{"formula": "Fe1 Ni1 Pt1", "sg": "P4mm", "case": "neutral platinum-on-iron antisite defect (PtFe) (14-fold site), 24-atom host supercell", "xc": "PBEsol+DMFT", "largest lasting moment of a d shell in the paramagnet [μB]": 2.554, "largest instantaneous moment of a d shell [μB]": 2.788}
{"formula": "Au1 Ba1 Sb1", "sg": "P6_3/mmc", "case": "rubidium-for-barium substitution (RbBa), on 1 of 8 sublattice sites", "xc": "r2SCAN meta-GGA", "theoretical gap between filled and empty levels [eV]": 0.000}
{"formula": "Ge2STe", "sg": "R3m", "case": "(11-20) surface, 8.0 Å film", "xc": "revTPSS", "remark": "doubtful: it includes the strain energy of another functional's geometry", "surface energy [J/m²]": 0.2}
{"formula": "Ga3 Gd1 O6", "sg": "C2/m", "xc": "r2SCAN meta-GGA", "magnetic moment [μB per atom]": 0.7}